Calculations on monoclinic CuAuRb2Se2 in C2/m, No. 12 (uniaxial [001] strain of -2%) with r²SCAN+D3(BJ)-ATM+SOC yield an atomic volume of 33 A^3/atom.
With r2SCAN, we obtain for trigonal Ga3InP3Sb in P3m1, No. 156 (-1.6% (11-20) biaxial strain) (remark: without LO-TO splitting) a highest-frequency Γ mode without LO–TO splitting of 382 cm-1.
With HISS, we obtain for Sc2NiAl in Pmm2 a softest optical mode frequency at q = 0 (negative if unstable) of 85.19 cm-1.
With AM05, we obtain for monoclinic Zn2HgMgTe2Se2 in C2, No. 5 an effective mass of electrons of 0.09 m_0.
With r2SCAN, we obtain for TiRhBi in F-43m an atomic volume of 20 A^3/atom.
With TASK, we obtain for monoclinic OsHBr6 in C2/m, No. 12 (4 GPa) a magnetization M of 0.0 μB/atom.
With r2SCAN, we obtain for hexagonal Al3CuLa3Si2 in P-62m, No. 189 a density ρ of 5.140 g/cm³, a mean nearest-neighbor separation of 2.837 Å, a length of lattice vector a of 7.243 Å, a c-axis lattice parameter of 4.390 Å and a ⟨d⟩ from the Cu site to its 9 NNs of 2.805 Å.
With rVV10, we obtain for tetragonal Zn2Rb2H4ClF in I4/mmm, No. 139 a softest optical mode frequency at q = 0 (negative if unstable) of -1491 cm-1.
With r2SCAN, we obtain for MgCdS2 in R3m (-1.5% biaxial strain in the (0001) plane) an atomic volume of 24 A^3/atom.
Calculations on hexagonal ZrScN in P-6m2, No. 187 with PBEsol yield a B0 of 127 GPa.
Calculations on trigonal In3PSb2 in P3m1, No. 156 with HSE06 yield a B0 of 50 GPa.
With HSE06, we obtain for tetragonal Cu2NiPt in I-4m2, No. 119 a N(E) within ~0.2 eV of EF of 0.403 states/eV per atom.
With PBEsol, we obtain for trigonal Zn4Mg2S3Te3 in P3m1, No. 156 a hole effective mass (harmonic mean over directions) of 0.342 m_0, a Hill-averaged shear modulus GH of 20.12 GPa, a polycrystalline Young's modulus (Hill) of 53.66 GPa, an elastic modulus C11 of 84.13 GPa and an elastic modulus C12 of 39.74 GPa.
With PET-OMat-S+D3(BJ) (machine-learned potential), we obtain for monoclinic ZnLiRbS2 in C2/c, No. 15 an atomic volume of 22 A^3/atom.
Calculations on K2HOCl in P21/m with r2SCAN yield a heat of formation of -1.8 eV atom⁻¹.
Calculations on trigonal HgCd3S3Te in P3m1, No. 156 with PET-OMAD-S (machine-learned potential) (remark: without LO-TO splitting) yield a highest-frequency Γ mode without LO–TO splitting of 286 cm-1.